Calculated properties

Calculations on the H-loss channel forming SeCl⁻ in DEA to gaseous SeHCl with ωB97M-V//ωB97X-D3(BJ) (remark: not checked against measurements) yield a thermochemical threshold energy at 0 K of 0.58 eV.
With B2GP-PLYP-D3(BJ)//ωB97X-D3(BJ), we obtain for the gas-phase dissociative ionization e⁻ + InCl3(PMe3) → InCl3⁺ + PMe3 + 2 e⁻ (remark: not checked against measurements) a thermochemical threshold energy at 0 K of 12.62 eV.
With PBE0-D3(BJ)//ωB97X-D3(BJ), we obtain for the gas-phase dissociative electron attachment e⁻ + Mg(NH2)(OtBu) → Mg(OtBu)⁻ + NH2 (remark: not checked against measurements) a thermochemical threshold energy at 0 K of 2.12 eV.
With B2GP-PLYP-D3(BJ)//ωB97X-D3(BJ), we obtain for gas-phase dissociative attachment (e + GeCl3(NH2) → NH2⁻ + GeCl3) (remark: not checked against measurements) a thermochemical threshold energy at 0 K of 2.90 eV.
With B2GP-PLYP-D3(BJ)//ωB97X-D3(BJ), we obtain for the gas-phase dissociative ionization e⁻ + SnH2(NCMe) → SnH2 + MeCN⁺ + 2 e⁻ (NCMe: acetonitrile) (remark: not checked against measurements) a thermochemical threshold energy at 0 K of 12.69 eV.
Calculations on V(OH)⁺ formation from gas-phase VO(OH) (e⁻ + VO(OH) → V(OH)⁺ + O + 2e⁻) with PBE0-D3(BJ)//ωB97X-D3(BJ) (remark: not checked against measurements) yield a thermochemical threshold energy at 0 K of 13.02 eV.
Calculations on the gas-phase dissociative electron attachment e⁻ + c-C4H7F → C4H7⁻ (SMILES [CH]1CCC1) + F (parent molecule: fluorocyclobutane) with PBE0-D3(BJ)//ωB97X-D3(BJ) (remark: not checked against measurements) yield a thermochemical threshold energy at 0 K of 5.08 eV.
Calculations on the InCl(NiPr2) + Cl⁺ + 2e⁻ channel in the electron ionization of gas-phase InCl2(NiPr2) with B2GP-PLYP-D3(BJ)//ωB97X-D3(BJ) (remark: not checked against measurements) yield a thermochemical threshold energy at 0 K of 16.62 eV.
Calculations on the gas-phase dissociative electron attachment e⁻ + BMe2(OiPr) → BMe(OiPr) + CH3⁻ with r2SCAN-D4//ωB97X-D3(BJ) (remark: not checked against measurements) yield a thermochemical threshold energy at 0 K of 4.13 eV.
With r2SCAN-D4//ωB97X-D3(BJ), we obtain for the gas-phase dissociative ionization e⁻ + MoMeF2 → MoF2⁺ + CH3 + 2 e⁻ (remark: not checked against measurements) a thermochemical threshold energy at 0 K of 11.40 eV.
Calculations on the gas-phase dissociative ionization e⁻ + Rh(EtCp)(C2H4)2 → Rh(C2H4)2 + EtCp⁺ + 2 e⁻ with r2SCAN-D4//ωB97X-D3(BJ) (remark: not checked against measurements; a ground state's spin is unsure) yield a thermochemical threshold energy at 0 K of 11.19 eV.
Calculations on the gas-phase dissociative ionization e⁻ + Ti(OMe)4(OH2) → Ti(OMe)4⁺ + H2O + 2 e⁻ with ωB97M-V//ωB97X-D3(BJ) (remark: not checked against measurements) yield a thermochemical threshold energy at 0 K of 9.19 eV.
With ωB97M-V//ωB97X-D3(BJ), we obtain for the gas-phase dissociative electron attachment e⁻ + MeN=CH2 → H2CN + CH3⁻ (parent molecule: N-methylmethanimine) (remark: not checked against measurements) a thermochemical threshold energy at 0 K of 3.02 eV.
With B2GP-PLYP-D3(BJ)//ωB97X-D3(BJ), we obtain for the gas-phase dissociative ionization e⁻ + GaCl(NEtMe) → Ga(NEtMe) + Cl⁺ + 2 e⁻ (remark: not checked against measurements) a thermochemical threshold energy at 0 K of 15.35 eV.
Calculations on the gas-phase dissociative ionization e⁻ + InMe3(SMe2) → InMe2(SMe2)⁺ + CH3 + 2 e⁻ with B2GP-PLYP-D3(BJ)//ωB97X-D3(BJ) (remark: not checked against measurements) yield a thermochemical threshold energy at 0 K of 7.73 eV.
Calculations on the gas-phase ion-pair dissociation e⁻ + CuCl(CO) → Cu(CO)⁺ + Cl⁻ + e⁻ with ωB97M-V//ωB97X-D3(BJ) (remark: not checked against measurements) yield a thermochemical threshold energy at 0 K of 7.91 eV.
With PBE0-D3(BJ)//ωB97X-D3(BJ), we obtain for the gas-phase ion-pair formation e⁻ + TaClBr2 → TaClBr⁺ + Br⁻ + e⁻ (remark: not checked against measurements; a ground state's spin is unsure) a thermochemical threshold energy at 0 K of 8.48 eV.
With ωB97M-V//ωB97X-D3(BJ), we obtain for the gas-phase dissociative ionization e⁻ + Si(OtBu)2 → Si(OtBu)⁺ + OtBu + 2 e⁻ (remark: not checked against measurements) a thermochemical threshold energy at 0 K of 10.53 eV.
With B2GP-PLYP-D3(BJ)//ωB97X-D3(BJ), we obtain for the gas-phase dissociative electron attachment e⁻ + EtC≡CEt → CH3CH2CCCH2 + CH3⁻ (parent molecule: 3-hexyne) (remark: not checked against measurements) a thermochemical threshold energy at 0 K of 3.26 eV.
Calculations on the gas-phase dissociative ionization e⁻ + Se(OH)(OiPr) → Se(OH)⁺ + OiPr + 2 e⁻ with CCSD(T)//ωB97X-D3(BJ) (remark: not checked against measurements) yield a thermochemical threshold energy at 0 K of 11.75 eV.
With r2SCAN-D4//ωB97X-D3(BJ), we obtain for the gas-phase ion-pair dissociation e⁻ + ZnCl2(C2H4) → ZnCl(C2H4)⁺ + Cl⁻ + e⁻ (remark: not checked against measurements) a thermochemical threshold energy at 0 K of 7.52 eV.
With CCSD(T)//ωB97X-D3(BJ), we obtain for the gas-phase dissociative ionization e⁻ + EtCOOH → CH3CHC(O)OH⁺ + H + 2 e⁻ (parent molecule: propionic acid) a thermochemical threshold energy at 0 K of 12.50 eV.
With ωB97M-V//ωB97X-D3(BJ), we obtain for the gas-phase dissociative electron attachment e⁻ + ZnMe(SiH3) → ZnMe⁻ + SiH3 (remark: not checked against measurements) a thermochemical threshold energy at 0 K of 2.22 eV.
Calculations on the gas-phase dissociative ionization e⁻ + AlCl(OH) → Al(OH)⁺ + Cl + 2 e⁻ with CCSD(T)//ωB97X-D3(BJ) (remark: not checked against measurements) yield a thermochemical threshold energy at 0 K of 11.92 eV.
Calculations on the gas-phase dissociative ionization e⁻ + SiF4(PMe3) → SiF4 + PMe3⁺ + 2 e⁻ with PBE0-D3(BJ)//ωB97X-D3(BJ) (remark: not checked against measurements) yield a thermochemical threshold energy at 0 K of 7.89 eV.
Calculations on electron-induced heterolytic cleavage of gas-phase Zn(OSiH3) into the Zn cation and the SiH3O anion with B2GP-PLYP-D3(BJ)//ωB97X-D3(BJ) (remark: not checked against measurements) yield a thermochemical threshold energy at 0 K of 8.24 eV.
With ωB97M-V//ωB97X-D3(BJ), we obtain for the gas-phase dissociative electron attachment e⁻ + MoCp2Br → MoCp2 + Br⁻ (remark: not checked against measurements) a thermochemical threshold energy at 0 K of -0.36 eV.
With B2GP-PLYP-D3(BJ)//ωB97X-D3(BJ), we obtain for the gas-phase dissociative electron attachment e⁻ + NbO(OH) → Nb(OH)⁻ + O (remark: not checked against measurements) a thermochemical threshold energy at 0 K of 7.03 eV.
With ωB97M-V//ωB97X-D3(BJ), we obtain for MoF4(NH2)⁺ formation from gas-phase MoF5(NH2) (e⁻ + MoF5(NH2) → MoF4(NH2)⁺ + F + 2e⁻) (remark: not checked against measurements) a thermochemical threshold energy at 0 K of 12.61 eV.
Calculations on GeHBr2⁺ formation from gas-phase GeHBr3 (e⁻ + GeHBr3 → GeHBr2⁺ + Br + 2e⁻) with B2GP-PLYP-D3(BJ)//ωB97X-D3(BJ) (remark: not checked against measurements) yield a thermochemical threshold energy at 0 K of 11.17 eV.
Calculations on gas-phase negative ion formation via e⁻ + CrOF2 → CrF2 + O⁻ with CCSD(T)//ωB97X-D3(BJ) (remark: not checked against measurements; some of this molecule's thresholds have a large triples correction) yield a thermochemical threshold energy at 0 K of 3.76 eV.
With ωB97M-V//ωB97X-D3(BJ), we obtain for the gas-phase dissociative electron attachment e⁻ + GaMe2(CH2Ph) → GaMe2 + CH2Ph⁻ (remark: not checked against measurements) a thermochemical threshold energy at 0 K of 1.87 eV.